Simulation summary

Formula & Symmetry & System & Functional & Remark & Result & experimental value \\
\hline
alpha-Sn & Fd-3m & (110) surface, 11.6 Å film with H-terminated surfaces & PW91 & - & surface energy γ relative to the bulk crystal and gas-phase H2 0.383 J/m² & - \\
wurtzite InAs & - & (10-10) surface, 3.7 Å thick film & PBE & - & surface energy γ 0.36 J/m² & InAs (F-43m): surface energy = 0.43 J/m² (single crystal, (110) face, indentation) \\
WMoSe4 & P-6m2 & neutral missing Mo atom (v(Mo)), supercell size: 24 atoms, reference: pure elements & MACE-MPA-0 (machine-learned potential) & doubtful: it includes the strain energy of another functional's geometry & energy of formation 3.89 eV & - \\
InGaBAl3P6 & Cm & - & rSCAN & - & conduction-band effective mass 0.27 m_0 & - \\
ZrN & - & (10-10) film, thickness ≈ 11 Å, As substituted for the outermost N & LDA & doubtful & DOS within ~0.2 eV of EF 0.407 states/eV per atom & - \\
K3TaO8 & I-42m & - & HSE03 & - & calculated max. energy gap near EF 5.100 eV; calculated HOMO-LUMO gap 5.100 eV & - \\
Mg2BiSbN4 & I-4m2 & - & PBE+D3(BJ) & - & DOS within ~0.4 eV of EF 0.182 states/eV per atom & - \\
TaWMo & I4mm & Nb substituting for W, 20% Nb & r2SCAN & - & DOS within ~0.4 eV of EF 0.475 states/eV per atom & - \\
GaAl5 & C2/m & (100) surface, 18.1 Å thick film & PBE & - & work function 4.42 eV & - \\
rhombohedral SbI3 & R-3 & sheet, thickness of 3 layers & LDA & - & cleaving energy 0.15 J/m² & - \\
Sc6GaAlC2 & P4/mmm & neutral missing Sc atom (v(Sc)) (site 1 of 3), 30 atoms/cell & PBEsol & - & average outward breathing displacement of the defect's nearest neighbours 0.077 Å; max. displacement of host atoms 0.113 Å & - \\
K2NiF4-type Sr2MnO4 & - & (001) surface, 12.5 Å thick film & PBE & not the ground state; doubtful & work function 3.35 eV & - \\